DFT results

D022 TiAl<sub>3</sub> was studied in MS2, where its electronic density of states near the Fermi level (within about 0.2 eV) equals 0.422 states/eV per atom. Within GGA-PBE, W2MoGe3Si3 (space group Cm) (-0.75% uniaxial strain along [001]) is found to have an electronic density of states near the Fermi level (within about 0.2 eV) of 0.148 states/eV per atom, an elastic strain energy of 1.018 meV atom⁻¹ and a uniaxial stress (tension positive) of -3.030 GPa. Within DFT-LDA, diamond-structure Pb is found to have an electronic density of states near the Fermi level (within about 0.2 eV) of 0.202 states/eV per atom, a ⟨v<sub>F</sub>⟩ of 9.342 10⁵ m/s, a G<sub>Hill</sub> of 12.95 GPa, an E<sub>VRH</sub> of 34.63 GPa, a C11 of 47.12 GPa and a C12 of 29.47 GPa. In experiments on Pb (Fm-3m), the shear modulus is 5.4 GPa (polycrystal, rolled) and the Young's modulus is 16 GPa. Within r²SCAN, tetragonal Ru<sub>4</sub>HfNbSi<sub>4</sub> (space group P4/mmm, tetragonal) is found to have an electronic density of states near the Fermi level (within about 0.2 eV) of 0.549 states/eV per atom. orthorhombic WTiO<sub>4</sub> (space group Cmmm, orthorhombic) was studied in r²SCAN, where its electronic density of states near the Fermi level (within about 0.2 eV) equals 0.580 states/eV per atom. hexagonal MoN (space group P6<sub>3</sub>/mmc, hexagonal) was studied in LAK (remark: doubtful: the average over energy may be far from the value at the Fermi level itself, and can even change the other way), where its electronic density of states near the Fermi level (within about 0.2 eV) equals 0.355 states/eV per atom. Within GGA-PBE, MnCuTe2 (space group P4/mmm) (remark: doubtful) is found to have an electronic density of states near the Fermi level (within about 0.2 eV) of 0.534 states/eV per atom and a ⟨v<sub>F</sub>⟩ of 6.355 10⁵ m/s. rhombohedral Cd (space group R-3m, rhombohedral) was studied in DFT-LDA, where its electronic density of states near the Fermi level (within about 0.2 eV) equals 0.345 states/eV per atom.